With HSE06, we obtain for Pb3ZnSnTe5 (R3m) (remark: doubtful: it includes the strain energy of another functional's geometry) a formation energy per atom of -0.4 eV atom⁻¹.

Calculations on Sc3TiCu4 (P4/mmm) with AM05 (remark: doubtful: it includes the strain energy of another functional's geometry) yield a formation energy per atom of -0.2 eV atom⁻¹.

Calculations on ordered RuGe0.2Si0.8 (P4/mmm) with MS2 (remark: doubtful: it includes the strain energy of another functional's geometry) yield a formation energy per atom of -0.5 eV atom⁻¹.

Calculations on K2AuF (R-3m) with vdW-DF2 yield a formation energy per atom of -1.8 eV atom⁻¹.

Calculations on YCuGe (P63mc) with BEEF-vdW yield a formation energy per atom of -0.7 eV atom⁻¹.

With HSE06, we obtain for LaAu2In2 (I4/mmm) (remark: doubtful: it includes the strain energy of another functional's geometry) a formation energy per atom of -0.7 eV atom⁻¹.

With PBEsol, we obtain for Pd4ZnGaP (P4/mmm) a formation energy per atom of -0.5 eV atom⁻¹.

With r²SCAN+rVV10, we obtain for KPt2As2 (I4/mmm) a formation energy per atom of -0.4 eV atom⁻¹.

With r2SCAN, we obtain for Ca4N2HI (R-3m) a formation energy per atom of -1.2 eV atom⁻¹.

Calculations on CuCdScS3 (Cm) with SevenNet-l3i5 (machine-learned potential) yield a formation energy per atom of -0.9 eV atom⁻¹.

With rev-vdW-DF2, we obtain for YTi2N3 (P-3m1) a formation energy per atom of -1.9 eV atom⁻¹.

With r2SCAN, we obtain for IrGe2 (Fm-3m) a formation energy per atom of -0.2 eV atom⁻¹.

Calculations on InGa3P4 (P3m1) with revTPSS (remark: doubtful: it includes the strain energy of another functional's geometry) yield a formation energy per atom of -0.3 eV atom⁻¹.

Calculations on BaMg3 (P63/mmc) with PET-OMAD-S (machine-learned potential) yield a formation energy per atom of 0.0 eV atom⁻¹.

With PET-MAD-S 1.6+D3(BJ) (machine-learned potential), we obtain for MgCd2HgSe4 (P3m1) a formation energy per atom of -0.8 eV atom⁻¹.

With HSE06, we obtain for Pd2MgCu3 (P4/mmm) a formation energy per atom of -0.2 eV atom⁻¹.